First-principles data

* V4Rh in C2/m, (001) surface, 7.9 Å film: HISS calculated band gap 0.00 eV
* PbMn2Br6, two-dimensional structure: BEEF-vdW ionization energy 6.56 eV
* SrLaTeSe in #160: GGA-PBEsol elastic Debye temperature 235.3 K
* VPd5Au2 in I4/mmm: PET-OMat-S (machine-learned potential) (remark: without LO-TO splitting) top optical phonon 210 cm-1
* La2Ir4GaSi3 in #115, neutral missing silicon atom (5-fold site), 30-atom cell, from the pure elements: GGA-PBEsol defect formation energy 3.80 eV
* FeWO4Cl in P4/nmm, sheet, 2 layers: r2SCAN+rVV10 (remark: not the ground state) mean electron mass 1.28 m_e
* Rh5CoAl4 in #123, (110) face, 6.3 Å film: N12 work function 4.53 eV
* WPt3Ag2 in #123: EAM (force field) volume 15.8 Å³/atom
* AuAsTe in #8, (010) face, 10.0 Å film: mBEEF work function 4.96 eV
* ordered In0.2Al0.8Sb in #119: r²SCAN energy of formation -0.26 eV/atom
* BiGaO3 in #62, (100) face, 8.4 Å film: GGA-PBEsol ionization energy 5.70 eV
* Sc4Pb3Ge5 in #8: optPBE-vdW calculated band gap 0.00 eV
* CaSn2Te3 in #71, (100) face, 11.2 Å film: LDA ionization energy 4.40 eV
* YbPb in P4/mmm, (110) surface, 10.0 Å film: MACE-MPA-0 (machine-learned potential) surface energy 0.56 J/m2
* LuNi in #62, (010) face, 4.0 Å film: HSE06 work function 3.30 eV
* Ca2LaCu4Ga2 in #12, neutral missing copper atom (10-fold site), 27-atom cell, from the pure elements: vdW-DF (remark: doubtful: it includes the strain energy of another functional's geometry) defect formation energy 0.26 eV